First-principles data

| formula | system | method | remark | vertical level above valence band of β-Ga2O3 (charge +1 to +2) [eV] | reorganization energy in the final charge state, q = +1 → +2 [eV] | 1D configuration coordinate offset ΔQ, charge states +2/+1 [amu^½ Å] |
|---|---|---|---|---|---|---|
| vacant oxygen site near the boundary between amorphous SiO$_{2}$ and the (-201) face of β-phase Ga$_{2}$O$_{3}$ | 1.2 Å into the β-Ga2O3 from interface 2, at a site bonded to 3 Ga + 1 Si | HSE06 | one site in one model; a metastable level; not converged with the cell's size; this method missed its lab check; includes rebonding | 0.84 | 3.03 | 6.8 |